DFT results

BaSr$_3$Pd in #7 by r2SCAN+rVV10 => electric field gradient (EFG) V$_{zz}$ at barium nuclei -3.41 ×10²¹ V/m², quadrupole asymmetry parameter for barium 0.65, magnitude of the Ba quadrupole coupling constant 19.5 MHz, maximum barium nuclear quadrupole resonance (NQR) frequency 10.4 MHz, electric field gradient (EFG) V$_{zz}$ at palladium nuclei 2.58 ×10²¹ V/m², quadrupole asymmetry parameter for palladium 0.34
RbCo(SeO$_4$)$_2$ in #2 by HSE => computed VBM–CBM gap 2.82 eV